{"compound": "rock salt YSe", "method": "DFT (PBEsol)", "remark": "without LO-TO splitting", "highest phonon wavenumber at q = 0 (without LO–TO splitting) [cm^-1]": 213}